{"formula": "BiGaF6", "sg": "R-3", "case": "+1% biaxial strain in the (11-20) plane", "xc": "PBE0+SOC", "calculated direct band gap [eV]": 6.735}